Computed values

amorphous TiO2, reaction Ti-O + H2S → Ti-SH + H-O of one molecule with one Ti-O bond, at one 1.88 Å bond picked for a low transition state, with the attacked Ti bonded to 6 O, and the leaving O to 3 Ti at angles of 94° and 131° to the bond
functional: r2SCAN+rVV10
remark: a learned potential made the glass
calculated Γ-point band gap of the cell before the molecule is introduced: 3.00 eV
calculated E_g(Γ) of the cell in the reactant complex: 2.52 eV

AlSb [F-43m], Ga on Al's site at the Sb core of the 30° Shockley partial, Burgers vector 1/6⟨112⟩, line along ⟨110⟩, glide plane (111), core structure: glide set, with its core atoms paired along the line, one defect per 17.5 Å of line
functional: DFT-r2SCAN
remark: this method missed its lab check in Si
binding energy to the dislocation (positive = attractive) at a Fermi level 0.14 eV above the VBM: 0.03 eV
binding energy to the dislocation (positive = attractive) at a Fermi level 0.78 eV above the VBM: 0.03 eV

ZnSe, Au replacing Zn, energetically preferred configuration in each charge state
functional: DFT-r2SCAN
remark: not checked against measurements
defect relaxation volume in charge state +1 at E_F = E_VBM: 7.1 Å³
Ω_rel for q = +1 with E_F at the conduction-band minimum: 17.6 Å³
(dE_f/dε_∥)_min over orientations, (001) biaxial strain, tension positive, q = +1, E_F = E_VBM: -52 meV/%
maximum dE_f/dε over defect orientations for biaxial tensile strain in the (001) plane, q = +1, E_F at the VBM: -10 meV/%
strain derivative of the defect formation energy for uniaxial stress along [110] (tensile strain positive), charge state +1, E_F at the VBM, minimum over defect orientations: -53 meV/%
maximum strain derivative of the defect formation energy over orientations, uniaxial tension along [110], charge state +1, Fermi level at the VBM: 1 meV/%

noncentrosymmetric orthorhombic Pca2₁ polymorph of ZrO2, film constrained in plane to the (101) net of the polar phase, biaxially strained by +1%, in its own energetically favored orientation
functional: DFT-r2SCAN
remark: not checked against measurements
min(a_pc, b_pc, c_pc): 5.084 angstrom
intermediate pseudocubic lattice constant: 5.123 angstrom
length of the longest pseudocubic cell edge: 5.310 angstrom

conversion of [Sb(C2H3O2)(OH)2(H2O)] to [Sb(C2H3O2)2(OH)(H2O)] in water with uptake of C2H4O2 and release of H2O, ligand, in any protonation state: acetate
functional: ωB97M-V/C-PCM//B3LYP-D4 with no outer waters
remark: not checked against measurements, and ωB97M-V/SMD's mean absolute error on binding constants is 9.3 log units
decimal logarithm of the equilibrium constant K at 25 °C: -2.4

amorphous Ga-Zn-O with Ga:Zn = 1:2, Zn atom (neighbours O at 1.96, 1.97, 2.02 and 2.06 Å; nearest metal Zn at 2.86 Å; 3.05 Å from the defect) at interstitial H (charge +1; as a hydroxyl; nearest metals Zn at 2.3 Å, Zn at 2.4 Å, Ga at 2.6 Å, Zn at 2.7 Å and Zn at 3.1 Å)
functional: DFT-r2SCAN
remark: such values missed their lab check; a learned potential made the glass; includes a lasting rearrangement of the glass
zinc-67 quadrupolar coupling C_Q: -15.8 MHz
EFG asymmetry parameter η: 0.64

amorphous Ga-Zn-O with Ga:Zn = 5:1, Zn atom (bonded to 5 O at 1.95 to 2.49 Å), defect-free quenched configuration #8
functional: DFT-r2SCAN
remark: such values missed their lab check; a learned potential made the glass; the sign means little, as η is near 1
zinc-67 quadrupolar coupling C_Q: 17.4 MHz
EFG asymmetry parameter η: 0.95

silanol-terminated SiO2 (α-cristobalite, (101) face) with 4.9 single ≡Si–OH sites per nm², surface O atom (bonded to Si, and to Ru of the adsorbate; 0.4 Å below the adsorbate-free surface's top heavy atom) beside the adsorbed product of the step O-Ru(C5H5)* + HCOOH → O-Ru(O2CH)* + CpH (earlier: RuCp2 binds at O-H and loses Cp as CpH), adsorbed at an areal density of 0.61/nm²
functional: r2SCAN on r2SCAN+rVV10 geometries
remark: the product may have lower forms
initial-state Bader charge of O (no core hole): -1.35 e
net Bader charge of the core-ionized oxygen atom, core-hole charge included: -0.81 e

m-HfO2(010) sandwiched by W(110) electrodes, W atom (bonded to 1 O at 2.31 Å and 8 W at 2.67 to 3.33 Å; 2.7 Å from the defect's centre; 0.3 Å outside the electrode's outer plane) at Si on Hf's site (2.8 Å into the monoclinic HfO2(010) from the electrode's outer plane) in a stack
functional: DFT-r2SCAN
remark: one small model of the interface; includes a wider rearrangement of the stack; atoms move off their sites
ground-state atoms-in-molecules (AIM) charge on W: 0.19 e

HfZrO4 [Pc], Ta-Y pair (Ta(Hf)–Y(Hf)), polar orthorhombic phase, Hf and Zr in alternate (001) planes, charge +1, spin 1/2, about C1 symmetry, nucleus: O with 1 Hf at 2.03 Å, 1 Zr at 2.14 Å, 1 O at 2.33 Å and 1 Y at 2.42 Å, 2.33 Å from the atom with the most spin
functional: PBEsol on HSE06 geometries
remark: a lower, rearranged state exists
isotropic hyperfine interaction with the oxygen-17 nucleus: -25.2 MHz
A_dip(¹⁷O) (A∥ = A_iso + 2A_dip): -51.6 MHz
¹⁷O nuclear quadrupole coupling e²Qq/h: -5.06 MHz
atomic spin population (Voronoi partitioning): 0.338 electrons

surface reaction H2O(ads) + O(ads) → 2 OH(ads) on Ir(100)
functional: harmonic transition-state theory on optB88-vdW//rev-vdW-DF2
remark: the same calculation in rev-vdW-DF2 missed its lab check on barriers; a lower minimum lies just before the saddle
log10 k_fwd (s⁻¹ per site, unit coverages) at 200 °C: 13.0
log10 k_fwd (s⁻¹ per site, unit coverages) at 300 °C: 13.1
log10 k_fwd (s⁻¹ per site, unit coverages) at 400 °C: 13.0

amorphous In-Ga-Zn oxide (In:Ga:Zn = 1:1:2), O atom (neighbours Ga at 1.79 Å (which has 4 O), Zn at 1.97 Å (4 O), In at 2.06 Å (5 O); 2.7 Å from the defect) at an O vacancy (charge +2; the missing O was bonded to 2 Ga and 1 Zn; nearest metals Zn at 2.6 Å, Ga at 2.9 Å, Ga at 3.0 Å, Zn at 3.1 Å and Zn at 3.2 Å), 1 eV broadening, energy scale calibrated to ZnO's measured peak
functional: r2SCAN with a full core hole
remark: not checked against measurements; a learned potential made the glass; includes a lasting rearrangement of the glass
oxygen K-edge photoabsorption cross section at peak 1 of 3: 1.02 Mb
O K-edge XAS intensity at the top of peak 2 of 3 (as a cross section): 0.37 Mb
photoabsorption cross-section σ at the 3rd of 3 O K-edge peaks: 0.45 Mb

Ru(0001) (clean surface), N atom (bonded to C and Mo, and to 2 Ru of the surface) of intact adsorbed Mo(NtBu)2(NMe2)2, adsorbed at an areal density of 0.63/nm²
functional: RPBE ΔSCF on r2SCAN+rVV10 geometries
remark: not checked against measurements; partly dissociated, with a bond stretched by over 18%
core-level N 1s binding-energy shift (relative to N bonded to C and Mo in gaseous Mo(NtBu)2(NMe2)2, after adding the adsorbate-free surface's work function): 0.04 eV

BP (space group F-43m) doped with Te to 2.7×10²¹ cm⁻³ (6.25% substitution of P), neutral dopants on a regular lattice, r2SCAN cell of the dopant-free crystal, SOC off
functional: LAK on r2SCAN geometries
remark: the same calculation in HSE06 missed its lab check
calculated host band gap change from the same number of free electrons alone (jellium countercharge, no dopant atoms): -0.022 eV
optical effective mass of the undoped host with the same number of electrons added in a jellium background: 0.451 mₑ
Drude plasma frequency of the pristine host with the same electron concentration and a uniform compensating background: 2.86 eV

amorphous Ga-Zn oxide (Ga:Zn = 2:1), O atom (neighbours Zn at 1.86 Å (which has 4 O), Ga at 1.89 Å (5 O), Ga at 1.92 Å (5 O)), defect-free, quenched sample 5, 1 eV broadening, energy scale calibrated to ZnO's measured peak
functional: r2SCAN with half a core hole
remark: not checked against measurements; a learned potential made the glass
oxygen K-edge photoabsorption cross section at peak 1 of 3: 1.32 Mb
O K-edge XAS intensity at the top of peak 2 of 3 (as a cross section): 1.08 Mb
photoabsorption cross-section σ at the 3rd of 3 O K-edge peaks: 0.55 Mb

intermediate in the aqueous cleavage of the Si-Si bond of Si(OH)3-SiH2CH3 (a cluster model of carbon-doped silicon) by water, 3 further explicit waters, in pure water, associative path; at this point: adduct
functional: B3LYP-D4/C-PCM
Si-Si bond distance (bond to the leaving group): 2.343 angstrom